DFT results

r²SCAN+rVV10 gives a ferroelectric Pca2_1 Hf0.5Zr0.5O2(001) film sandwiched between Mo(110) electrodes under short-circuit conditions (8 cation planes thick, ordered alloy, bcc Mo strained to fit the film, abrupt single-domain model, polarization counted from cubic fluorite, with Zn in place of all the outermost cations and 1 O removed for each outermost cation at its top interface, polarized away from the top interface) (remark: not checked against measurements) a top-contact Schottky barrier for electrons minus that of the stoichiometric contact of 0.83 eV.